Formula  Space group  Case  Theory  Remark  Formation energy E_f [eV]
rhombohedral ScHCl  R-3m  neutral vacant Cl site, vs. pure elements, 24 atoms/cell  r2SCAN+D3(BJ)-ATM  doubtful: it includes the strain energy of another functional's geometry  4.61
tetragonal RuSc4Mg3  P4/mmm  neutral H at an interstitial site, vs. pure elements, 32 atoms/cell  LDA  doubtful: it includes the strain energy of another functional's geometry  -0.89